Computed values

Q: What does hybrid DFT (HSE06) give for O in an interstitial position (O_i) in beta-Si3N4 [P63/m] (charge -1, spin 1/2, about Cs symmetry, nucleus: O with 1 Si at 1.76 Å, part of the defect and with the most spin) (remark: this charge is never the stable one)?
A: The principal ¹⁷O hyperfine value (smallest in size) is 76.5 MHz, the principal ¹⁷O hyperfine value (middle in size) is 77.6 MHz, the principal ¹⁷O hyperfine value (largest in size) is -286 MHz and the core-polarization part of the isotropic ¹⁷O hyperfine coupling is 104 MHz.

Task: estimate the RPBE//rev-vdW-DF2 result for the reaction (MeCp)* → cyclo[C(CH2)CHCHCHCH]* + H* on Sc/Si-terminated ScSi(010) (axes c < a < b) (remark: not checked against measurements).
Answer: reaction energy (each species adsorbed separately) 0.07 eV

Q: What does PBE0-D3(BJ)/SMD//B3LYP-D4 with 12 explicit outer waters give for the binding of H2PO4⁻ to [Ni(H2PO4)(H2O)5]⁺ in water to form [Ni(H2PO4)2(H2O)4] and H2O (ligand, in any protonation state: phosphate) (remark: the same calculation in ωB97M-V/SMD missed its lab check; the method's mean absolute error on like measurements is 2.2 log units)?
A: The log10 of the binding constant at 25 °C is -0.5.

Task: estimate the RPBE on r2SCAN geometries result for Co on Cu's site in Cu [Fm-3m] (remark: not checked against measurements).
Answer: solution energy (against bulk Co) 0.66 eV

Task: estimate the r2SCAN+rVV10 result for zinc blende Al0.83Sc0.17N with Gd on 12.5% of the cation sites (stress-free, one quasi-random Al34Sc8Gd6N48 cell).
Answer: mean Bader charge of Al 2.48 e, mean Bader charge of Sc 1.86 e, mean Bader charge of Gd 1.83 e and mean Bader charge of N -2.29 e

Task: estimate the DFT (r2SCAN) result for the bcc Mo(110) / Nb-terminated A15 Nb3Al(001) junction (listed from the bottom up, matched at 12:3 surface cells, strained by up to 2.6%, close-packed rows parallel) (remark: an idealized interface).
Answer: interlayer spacing (between the lower Mo and the upper Nb3Al) 0.39 Å, shortest Mo-Al distance (between the lower Mo and the upper Nb3Al) 2.61 Å and shortest Mo-Nb distance (between the lower Mo and the upper Nb3Al) 2.65 Å

Task: estimate the PBE0-D3(BJ) on r2SCAN+rVV10 geometries result for the reaction Al-O + H2O → Al-OH + H-O of one molecule with one Al-O bond in amorphous Al2O3 (at one 1.72 Å bond picked for a low transition state, with the attacked Al bonded to 4 O, and the leaving O to 3 Al at angles of 127° and 148° to the bond) (remark: a learned potential made the glass; the attacked bond doesn't fully break; a higher saddle may lie on the way).
Answer: calculated gap of the cell at Γ (at the transition state) 6.44 eV

Task: estimate the scalar-relativistic MP2 result for a pair of neutral Rh and W atoms in vacuum (lowest electronic state found, relative to the separate atoms) (remark: not checked against measurements).
Answer: interaction energy (0.9 Å apart) 377.4 eV

Q: What does transition-state theory on ωB97M-V//r2SCAN+rVV10 give for the reaction Hf(OtBu)4 → Hf(OtBu)3* + OtBu* (Hf(OtBu)4 = tetrakis(tert-butoxo)hafnium) on hydroxylated (-111) surface of monoclinic ZrO2, with 4.5 bridging OH groups per nm² (1.33 nm² cell, gas at 10 Pa) (remark: r2SCAN+rVV10 missed its lab check on sticking probabilities; a lower path may exist; crowded by its periodic images; includes a rearrangement of the surface; the product can fall back, so it assumes a further step that takes 1 s; the saddle may be that of another motion; with estimated vibrations)?
A: The log10 of the net rate per site in s⁻¹, ignoring competing reactions (150 °C) is -7.7, the log10 of the net rate per site in s⁻¹, ignoring competing reactions (250 °C) is -6.1, the log10 of the net rate per site in s⁻¹, ignoring competing reactions (350 °C) is -5.1 and the log10 of the net rate per site in s⁻¹, ignoring competing reactions (450 °C) is -5.1.

Task: estimate the PBE0-D3(BJ)/SMD//B3LYP-D4 result for aqueous-phase Si–O bond scission in the SiO2 cluster model Si(OSiH3)(OH)2-OSiH3 by CH3COOH (3 further explicit waters, etchant at 1 mol/L, associative path) (remark: this method missed its lab check; in ωB97M-V/SMD it lies below a neighboring minimum, so is no barrier from that side).
Answer: Gibbs energy of the second transition state relative to the separated reactants (H transfer, 25 °C) 69.4 kJ/mol

Task: estimate the transition-state theory on optB88-vdW//r2SCAN+rVV10 result for pentanenitrile adsorbed on amorphous HfO2 film surface with an areal OH density of 6.7/nm² (1.19 nm² cell, gas at 10 Pa) (remark: not checked against measurements; one patch of a glass that a learned potential made).
Answer: log10 of the equilibrium fractional coverage by the intact molecule, ignoring reactions (250 °C) -2.9

Task: estimate the DFT (PBEsol) result for Ga GB diffusion in fcc Al (along the Σ7 (321)[-111] symmetric tilt GB) (remark: the same calculation in r2SCAN missed its lab check).
Answer: energy of the substitutional Ga above the most stable state of Ga there 0.00 eV, energy of the pair of substitutional Ga and a vacancy on Al sites above the most stable state of Ga there 0.35 eV and energy of the Ga interstitial or interstitialcy above the most stable state of Ga there 0.28 eV